{"compound": "Li6AlCl9", "space_group": "P-31m", "method": "r2SCAN+rVV10", "density [g/cm³]": 2.24, "energy above competing phases [meV/atom]": 27, "cohesive energy [eV/atom]": 3.62}
{"compound": "Cu3SnO4", "space_group": "C2/m", "method": "r2SCAN+U+rVV10", "net moment [μB/atom]": 0.00}